Computed values

With r2SCAN+rVV10, we obtain for Gd/Nb co-substituted Pca2₁ HfO₂ (Gd on 12.5% of cation sites, Nb on 12.5% of cation sites) (σ = 0, single SQS configuration, Hf₂₄Gd₄Nb₄O₆₄) an effective CN of Gd of 6.7, an average first-shell bond length of Gd of 2.283 Å, an effective CN of Hf of 6.7, an average first-shell bond length of Hf of 2.133 Å, an effective CN of Nb of 6.2 and an average first-shell bond length of Nb of 2.035 Å. With PBE0-D3(BJ), we obtain for gaseous GeHBr3 a r(Ge-H) between the central atom and the ligand of 1.520 Å, a r(Ge-Br) between the central atom and the ligand of 2.280 Å, a q_IAO of the central Ge of 0.70 e and a Bader partial charge on the Ge centre of 1.57 e. Calculations on the Fe–I pair (neutral atoms, isolated) (lowest-energy state found, with respect to the isolated atoms) with scalar-relativistic ωB97M-V (remark: not checked against measurements) yield an interatomic potential at 0.3 Å of 8572.6 eV, an interatomic potential at 0.35 Å of 5794.5 eV, an interatomic potential at 0.4 Å of 4059.4 eV, an interatomic potential at 0.45 Å of 2922.1 eV, an interatomic potential at 0.5 Å of 2098.7 eV and an interatomic potential at 0.6 Å of 1126.5 eV. With rev-vdW-DF2, we obtain for the elementary step AlH(CH₃)Cl* → AlHCl* + CH₃* on RhAl(110) with mixed Al/Rh termination (remark: this method missed its lab check) an activation energy from the adsorbed reactant of 0.66 eV and a transition-state energy referenced to the vapor-phase reactant of -2.00 eV. With ωB97M-V//ωB97X-D3(BJ), we obtain for the gas-phase dissociative electron attachment e⁻ + InMe(PH3) → In(PH3) + CH3⁻ (remark: not checked against measurements) a thermochemical threshold Eth(0 K) of 2.28 eV. With r²SCAN, we obtain for an O atom (bonded to 2 Ga and 2 Zn; 2.69 Å from the defect) at interstitial H (charge +1; as a hydroxyl; nearest metals Zn at 2.2 Å, Zn at 2.4 Å, Zn at 2.4 Å, Ga at 2.6 Å and Zn at 2.8 Å) in In-Ga-Zn oxide (amorphous, 1:3:6 metal atomic ratio) (remark: not checked against measurements; a learned potential made the glass; includes a lasting rearrangement of the glass; without the cell's charged background, about 0.2 eV higher per unit of positive charge; with the core hole its sign may differ) an initial-state O 1s core-level shift (CLS) from the mean O binding energy in the defect-free film of 0.33 eV and a change in the atom's initial-state O 1s binding energy on introducing the defect of -0.16 eV. Calculations on off-center H on the Si site in MoSi₂ in I4/mmm with LAK + defect scattering theory (remark: not checked against measurements; only the initial slope, as a whole at.% may add far less; may not be converged with the cell's size) yield an isotropic average of the dilute-limit defect resistivity per at.% of 219 μΩ cm per at.%. With HSE06 on r2SCAN geometries, we obtain for a Zn atom (bonded to 4 O; 3.08 Å from the defect) at interstitial H (charge +1; as a hydroxyl; nearest metals Ga at 2.4 Å, Ga at 2.5 Å, Zn at 2.9 Å, Zn at 3.1 Å and Ga at 3.2 Å) in a-InGaZnO₄ at a low density of 5.24 g/cm³ (remark: such values missed their lab check; a learned potential made the glass) a nuclear quadrupole coupling constant C_Q of ⁶⁷Zn of 17.9 MHz. Calculations on fluorine in an interstitial position (Fᵢ) in alpha-quartz SiO₂ with DD-RSH-CAM yield a F–Si nearest-neighbour bond length for charge 0 of 1.56 Å and a F–Si nearest-neighbour bond length for charge -1 of 1.69 Å. With transition-state theory with Eckart tunneling on PW6B95-D3(BJ)//ωB97X-D3(BJ), we obtain for the gas-phase oxidative addition Ru(CO)4 + HCl → RuHCl(CO)4 (remark: the same calculation in ωB97M-V missed its lab check on rates; part of the path wasn't followed, so the barrier may be higher; overstated, as the saddle lies below the reactants; may be far slower at low pressure) a common logarithm of the high-pressure limiting rate coefficient in cm³ molecule⁻¹ s⁻¹ at 100 °C of -13.0, a common logarithm of the high-pressure limiting rate coefficient in cm³ molecule⁻¹ s⁻¹ at 200 °C of -13.1, a common logarithm of the high-pressure limiting rate coefficient in cm³ molecule⁻¹ s⁻¹ at 300 °C of -13.1 and a common logarithm of the high-pressure limiting rate coefficient in cm³ molecule⁻¹ s⁻¹ at 400 °C of -13.1. Calculations on SiBr₃CH₃* dissociation to SiBr₃* and CH₃* on the silicon-terminated (021) surface of C49-phase TiSi₂ (a < c < b setting) with harmonic transition-state theory on rev-vdW-DF2 (remark: this method missed its lab check on barriers) yield a log10 of the forward rate constant in s⁻¹ at 200 °C of -3.7, a log10 of the forward rate constant in s⁻¹ at 300 °C of -0.7, a log10 of the forward rate constant in s⁻¹ at 400 °C of 1.4, a log10 of the reverse rate constant in s⁻¹ at 300 °C, per site at unit coverages of -7.6 and a log10 of the reactive sticking probability at 300 °C of -14.0. Calculations on an O atom (bonded to 1 Ga at 1.87 Å, 1 Hf at 1.97 Å and 1 Zn at 2.01 Å; bonded to the added Hf; 1.4 Å into the amorphous InGa3Zn2O8 from the interface) at Hf on Ga's site with added H (charge +2; 2.5 Å into the amorphous InGa3Zn2O8 from the interface) in a stack of amorphous InGa₃Zn₂O₈ with an amorphous Al₂O₃ overlayer with PBEsol ΔSCF on HSE06 geometries (remark: atoms' shifts narrowly missed their lab check; one small model of the interface; includes a wider rearrangement of the stack) yield an O 1s core-level shift (CLS) referenced to the same atom in the defect-free cell of 0.22 eV, an O 1s core-level shift in the initial-state approximation, with respect to the same atom in the absence of the defect of 0.27 eV and a contribution of final-state screening to the oxygen 1s XPS shift compared with the same atom without the defect of -0.05 eV.